Relaxed structures from a DFT study of SiIN(CH3)2 adsorbed on Si-terminated Mo5Si3(110)

They can include metastable forms and reference structures, such as a clean host or a free molecule. Learned potentials proposed many of the starting structures, and made any amorphous part.

A slab (C2H6IMo30NSi25), relaxed in rev-vdW-DF2 with the first 21 atoms held:
65
Lattice="10.0396 0 0 -0.743 10.012 0 0 0 25" pbc="T T F"
Si 9.141 0.834 6
Si 7.344 2.503 6
Si 5.547 4.172 6
Si 3.75 5.84 6
Si 1.953 7.509 6
Si 0.156 9.178 6
Mo 6.842 0.161 7.01
Mo 1.4 1.508 7.01
Mo 3.248 3.498 7.01
Mo 7.846 4.845 7.01
Mo -0.346 6.835 7.01
Mo 4.251 8.183 7.01
Si 4.121 0.834 7.129
Si 0.527 4.172 7.129
Si 6.973 7.509 7.129
Mo 8.93 2.409 8.058
Mo 5.758 2.597 8.058
Mo 5.335 5.746 8.058
Mo 2.164 5.935 8.058
Mo 1.741 9.083 8.058
Mo 8.61 9.272 8.058
Mo 5.002 0.017 9.427
Si 0.781 0.849 9.402
Si 7.47 0.832 9.382
Mo 3.237 1.656 9.448
Mo 1.412 3.35 9.433
Si 3.86 4.165 9.402
Si 7.218 4.174 9.381
Mo -0.354 4.99 9.422
Mo 7.854 6.691 9.426
Si 0.277 7.511 9.381
Si 3.629 7.508 9.382
Mo 6.091 8.327 9.425
Mo 8.952 2.416 10.734
Mo 5.733 2.574 10.73
Mo 5.34 5.751 10.715
Mo 2.159 5.912 10.733
Mo 1.763 9.111 10.73
Mo 8.605 9.267 10.715
Mo 6.837 0.157 11.741
Mo 7.86 4.854 11.735
Mo -0.354 6.821 11.735
Mo 4.255 8.188 11.741
Si 0.517 4.181 11.809
Si 6.969 7.512 11.832
Si 4.15 0.808 11.86
Mo 1.377 1.463 11.863
Mo 3.291 3.525 11.862
Si 7.35 2.507 12.739
Si 1.949 7.503 12.739
Si 9.109 0.828 12.776
Si 5.585 4.185 12.751
Si 3.754 5.874 12.776
Si 0.145 9.139 12.751
Si 2.508 2.333 13.911
N 3.605 1.323 14.842
H 5.086 2.819 15.028
H 1.518 9.713 15.002
C 3.095 0.157 15.554
C 4.715 1.933 15.565
I 1.101 3.64 15.593
H 5.545 1.209 15.657
H 3.153 9.416 15.66
H 2.731 0.423 16.565
H 4.414 2.251 16.582

A slab (C2H6IMo30NSi25), relaxed in rev-vdW-DF2 with the first 21 atoms held:
65
Lattice="10.0396 0 0 -0.743 10.012 0 0 0 25" pbc="T T F"
Si 9.141 0.834 6
Si 7.344 2.503 6
Si 5.547 4.172 6
Si 3.75 5.84 6
Si 1.953 7.509 6
Si 0.156 9.178 6
Mo 6.842 0.161 7.01
Mo 1.4 1.508 7.01
Mo 3.248 3.498 7.01
Mo 7.846 4.845 7.01
Mo -0.346 6.835 7.01
Mo 4.251 8.183 7.01
Si 4.121 0.834 7.129
Si 0.527 4.172 7.129
Si 6.973 7.509 7.129
Mo 8.93 2.409 8.058
Mo 5.758 2.597 8.058
Mo 5.335 5.746 8.058
Mo 2.164 5.935 8.058
Mo 1.741 9.083 8.058
Mo 8.61 9.272 8.058
Mo 5.001 0.016 9.432
Si 0.782 0.812 9.387
Si 7.472 0.825 9.38
Mo 3.238 1.647 9.434
Mo 1.406 3.35 9.421
Si 3.871 4.172 9.379
Si 7.228 4.169 9.38
Mo -0.352 4.998 9.419
Mo 7.855 6.692 9.416
Si 0.286 7.523 9.385
Si 3.609 7.511 9.388
Mo 6.088 8.323 9.425
Mo 8.939 2.437 10.716
Mo 5.746 2.575 10.735
Mo 5.37 5.754 10.716
Mo 2.155 5.896 10.752
Mo 1.749 9.094 10.818
Mo 8.592 9.257 10.754
Mo 6.823 0.134 11.736
Mo 1.417 1.612 11.718
Mo 3.241 3.477 11.731
Mo 4.309 8.204 11.732
Si 4.122 0.832 11.842
Si 0.511 4.19 11.819
Mo 7.838 4.834 11.75
Mo -0.39 6.79 11.763
Si 6.979 7.508 11.815
Si 9.124 0.885 12.734
Si 3.832 5.851 12.716
Si 7.338 2.503 12.767
Si 5.55 4.155 12.769
Si 2.018 7.448 12.769
Si 0.151 9.348 12.812
Si -0.271 7.493 14.135
H 1.336 5.171 14.638
N 1.533 7.291 14.678
H 1.98 9.326 15.091
C 1.773 5.951 15.277
H 2.855 5.772 15.379
C 2.154 8.336 15.532
H 3.237 8.152 15.6
I 8.405 7.609 16.214
H 1.3 5.918 16.271
H 1.706 8.3 16.537

A slab (C2H6IMo30NSi25), relaxed in rev-vdW-DF2 with the first 21 atoms held:
65
Lattice="10.0396 0 0 -0.743 10.012 0 0 0 25" pbc="T T F"
Si 9.141 0.834 6
Si 7.344 2.503 6
Si 5.547 4.172 6
Si 3.75 5.84 6
Si 1.953 7.509 6
Si 0.156 9.178 6
Mo 6.842 0.161 7.01
Mo 1.4 1.508 7.01
Mo 3.248 3.498 7.01
Mo 7.846 4.845 7.01
Mo -0.346 6.835 7.01
Mo 4.251 8.183 7.01
Si 4.121 0.834 7.129
Si 0.527 4.172 7.129
Si 6.973 7.509 7.129
Mo 8.93 2.409 8.058
Mo 5.758 2.597 8.058
Mo 5.335 5.746 8.058
Mo 2.164 5.935 8.058
Mo 1.741 9.083 8.058
Mo 8.61 9.272 8.058
Mo 4.999 0.025 9.425
Si 0.786 0.841 9.363
Si 7.461 0.841 9.375
Mo 3.232 1.669 9.439
Si 3.855 4.161 9.41
Si 7.216 4.173 9.372
Mo -0.364 5.003 9.422
Mo 7.855 6.697 9.42
Si 0.281 7.51 9.372
Si 3.619 7.514 9.372
Mo 6.085 8.334 9.425
Mo 1.397 3.361 9.526
Mo 8.953 2.445 10.715
Mo 5.723 2.62 10.745
Mo 5.353 5.759 10.692
Mo 2.157 5.897 10.735
Mo 1.739 9.098 10.732
Mo 8.604 9.271 10.698
Mo 6.831 0.175 11.725
Mo 7.855 4.875 11.713
Mo -0.352 6.861 11.724
Mo 4.27 8.236 11.711
Si 4.112 0.848 11.799
Mo 1.369 1.421 11.792
Si 6.978 7.519 11.829
Si 0.477 4.274 11.925
Mo 3.312 3.534 11.97
Si 9.093 0.799 12.736
Si 7.364 2.513 12.726
Si 3.82 5.94 12.703
Si 1.973 7.514 12.734
Si 5.63 4.238 12.804
Si 0.138 9.133 12.813
Si 1.219 2.823 13.746
N 2.832 3.318 14.367
H 3.503 1.296 14.451
H 2.22 5.298 14.862
C 3.602 2.23 15.019
H 4.668 2.506 15.06
C 2.854 4.495 15.262
H 3.885 4.866 15.376
I 9.683 2.915 15.73
H 3.23 2.071 16.046
H 2.466 4.21 16.254

A slab (C2H6IMo30NSi25), relaxed in rev-vdW-DF2 with the first 21 atoms held:
65
Lattice="10.0396 0 0 -0.743 10.012 0 0 0 25" pbc="T T F"
Si 9.141 0.834 6
Si 7.344 2.503 6
Si 5.547 4.172 6
Si 3.75 5.84 6
Si 1.953 7.509 6
Si 0.156 9.178 6
Mo 6.842 0.161 7.01
Mo 1.4 1.508 7.01
Mo 3.248 3.498 7.01
Mo 7.846 4.845 7.01
Mo -0.346 6.835 7.01
Mo 4.251 8.183 7.01
Si 4.121 0.834 7.129
Si 0.527 4.172 7.129
Si 6.973 7.509 7.129
Mo 8.93 2.409 8.058
Mo 5.758 2.597 8.058
Mo 5.335 5.746 8.058
Mo 2.164 5.935 8.058
Mo 1.741 9.083 8.058
Mo 8.61 9.272 8.058
Mo 5.001 0.016 9.415
Si 0.776 0.836 9.37
Si 7.454 0.851 9.378
Mo 3.241 1.665 9.424
Mo 1.42 3.356 9.424
Si 3.876 4.174 9.413
Si 7.197 4.176 9.384
Mo -0.354 4.988 9.415
Mo 7.859 6.695 9.431
Si 0.297 7.496 9.378
Si 3.632 7.487 9.384
Mo 6.095 8.333 9.43
Mo 8.949 2.426 10.722
Mo 1.757 9.104 10.722
Mo 8.589 9.25 10.726
Mo 5.74 2.58 10.769
Mo 5.36 5.772 10.78
Mo 2.147 5.915 10.769
Mo 6.843 0.157 11.729
Mo 1.386 1.493 11.704
Mo 7.938 4.869 11.708
Mo -0.35 6.837 11.729
Mo 4.268 8.277 11.708
Si 4.117 0.85 11.793
Si 0.543 4.168 11.794
Si 6.973 7.51 11.847
Mo 3.223 3.471 11.868
Si 9.154 0.831 12.757
Si 7.405 2.505 12.766
Si 5.702 4.184 12.775
Si 3.75 5.996 12.775
Si 1.949 7.57 12.765
Si 0.15 9.191 12.757
N 3.032 3.265 14.316
H 4.479 1.71 14.522
H 1.373 4.591 14.523
Si 4.253 4.581 14.512
H 2.773 1.179 14.623
H 0.971 2.85 14.622
C 3.481 1.975 14.9
C 1.713 3.615 14.901
H 3.522 2.053 16.001
H 1.787 3.661 16.002
I 4.694 5.057 16.923

A slab (C2H6IMo30NSi25), relaxed in rev-vdW-DF2 with the first 21 atoms held:
65
Lattice="10.0396 0 0 -0.743 10.012 0 0 0 25" pbc="T T F"
Si 9.141 0.834 6
Si 7.344 2.503 6
Si 5.547 4.172 6
Si 3.75 5.84 6
Si 1.953 7.509 6
Si 0.156 9.178 6
Mo 6.842 0.161 7.01
Mo 1.4 1.508 7.01
Mo 3.248 3.498 7.01
Mo 7.846 4.845 7.01
Mo -0.346 6.835 7.01
Mo 4.251 8.183 7.01
Si 4.121 0.834 7.129
Si 0.527 4.172 7.129
Si 6.973 7.509 7.129
Mo 8.93 2.409 8.058
Mo 5.758 2.597 8.058
Mo 5.335 5.746 8.058
Mo 2.164 5.935 8.058
Mo 1.741 9.083 8.058
Mo 8.61 9.272 8.058
Mo 5.004 0.015 9.418
Si 0.787 0.844 9.41
Si 7.473 0.833 9.381
Mo 3.236 1.656 9.435
Mo 1.41 3.346 9.437
Si 3.865 4.159 9.408
Si 7.219 4.177 9.379
Mo -0.357 4.991 9.412
Mo 7.854 6.694 9.424
Si 0.276 7.512 9.379
Si 3.629 7.507 9.382
Mo 6.092 8.331 9.426
Mo 8.956 2.42 10.733
Mo 5.745 2.585 10.731
Mo 5.343 5.758 10.725
Mo 2.147 5.912 10.729
Mo 1.744 9.106 10.731
Mo 8.607 9.274 10.729
Mo 6.83 0.156 11.734
Mo 7.849 4.85 11.732
Mo -0.356 6.826 11.729
Mo 4.255 8.19 11.736
Si 4.134 0.819 11.789
Mo 3.278 3.543 11.85
Si 0.495 4.197 11.797
Si 6.971 7.512 11.831
Mo 1.385 1.481 11.917
Si 7.355 2.509 12.748
Si 1.951 7.505 12.742
Si 9.106 0.838 12.776
Si 5.576 4.174 12.776
Si 3.746 5.867 12.769
Si 0.154 9.138 12.78
Si 2.221 2.575 13.988
H 2.482 10.007 14.581
H 4.866 0.62 14.922
C 3.807 0.646 15.247
N 3.272 1.997 15.241
I 0.658 4.123 15.288
H 5.036 3.018 15.813
C 3.981 2.896 16.136
H 3.51 3.887 16.15
H 3.755 0.226 16.268
H 3.982 2.496 17.164
